r²SCAN run on underdense amorphous InGaZnO4 of density 5.24 g/cm³, H atom (neighbours Zn at 1.64 Å (which has 3 O); nearest O at 2.53 and 2.71 Å) with the most spin in its sphere at an O vacancy holding two H (charge +1; as two H on metals; the missing O was bonded to 2 Ga and 2 Zn; nearest metals Ga at 1.8 Å, Zn at 2.1 Å, Ga at 2.7 Å, Zn at 3.0 Å and Zn at 3.6 Å) (remark: a learned potential made the glass; the structure isn't a minimum in HSE06; this form is never the stable one in HSE06) finished: spin-up minus spin-down s-electron count in the atomic PAW sphere = 0.212 electrons